DFT results

When Se-doped β-Ga2O3 (C2/m, 5.56% of O sites substituted, 3.2×10²¹ cm⁻³) (neutral dopant array, 3 Ga nearest neighbours (1 tetrahedral), unrelaxed cell (undoped r2SCAN lattice), SOC off) is calculated with HSE06 on r²SCAN geometries (remark: not checked against measurements; the valence band edge is ill-defined), the calculated mean Se p-like gap-state energy above the VB edge is 0.81 eV, the calculated minimum energy of the Se p in-gap band above the VBM is 0.03 eV, the calculated E_top − E_VBM of the Se p level in the gap is 1.23 eV, the fractional occupation of the Se p impurity level within the gap is 100 % and the selenium share of the selenium p level in the band gap is 38 %. We ran TASK on r²SCAN geometries on R3m-structured InGaZnO4 with 7.7×10²⁰ Se atoms per cubic centimeter in place of 1.56% of its O atoms (Ga and Zn in separate layers, periodic neutral dopants, site beside 1 Ga and 3 Zn, undoped r2SCAN lattice, site symmetry 3m, no SOC) (remark: not checked against measurements; another form is close in energy, and other methods may prefer it; the valence band edge is ill-defined) and found that its calculated mean Se p-like gap-state energy above the VB edge is 0.31 eV, its calculated minimum energy of the Se p in-gap band above the VBM is 0.14 eV, its calculated E_top − E_VBM of the Se p level in the gap is 0.43 eV, its fractional occupation of the Se p impurity level within the gap is 100 % and its selenium share of the selenium p level in the band gap is 32 %.